Within evGW0@r2SCAN, HfZr2TiO8 [Pm] (+3% biaxial strain in the (001) plane) is found to have a calculated Eg^dir of 6.418 eV. ZnSiSb2 [I-42d, #122] was studied in DD-RSH-CAM, where its calculated Eg^dir equals 1.214 eV. GaRb4I5 [I4, #79] was studied in DFT-PBEsol, where its calculated Eg^dir equals 3.123 eV. MgZnTe2 [P-4m2] (-1.2% uniaxial strain along [001]) was studied in DD-r2SCANH, where its calculated Eg^dir equals 2.803 eV. Within GW (G₀W₀@r2SCAN), Hf2La2O7 [C2/m, #12] is found to have a calculated Eg^dir of 5.913 eV. Within HSE06+SOC, Zr2HfS4Se2 [P-3m1, #164] is found to have a calculated Eg^dir of 1.904 eV. Within DFT-HSE06, Cd4BeMgSe2Te4 [C2, #5] (+2% uniaxial strain along [010], other dimensions held) is found to have a calculated Eg^dir of 1.679 eV. Within PBE0, La2MgGeO6 [R-3, #148] is found to have a calculated Eg^dir of 6.971 eV.